Calculations on the recoil ejection of CH3 from the surface of α-cristobalite SiO2(101) with 2.4 OSiMe3 and 2.4 OH per nm² (5.055 eV of recoil energy imparted along the outward normal to the entire CH3 moiety, attached via 1 C–Si bond with its C lying 1.00 Å beneath the topmost atom, 1.63 nm² simulation cell, 0 K, single run) with r²SCAN molecular dynamics yield a force pulling the CH3 back (at 6.68 fs) of 2.84 eV/Å, a force pulling the CH3 back (at 14.52 fs) of 2.85 eV/Å, a force pulling the CH3 back (at 24.44 fs) of 2.23 eV/Å, a force pulling the CH3 back (at 39.26 fs) of 0.82 eV/Å, a force pulling the CH3 back (at 58.76 fs) of 0.31 eV/Å and a force pulling the CH3 back (at 82.76 fs) of 0.06 eV/Å.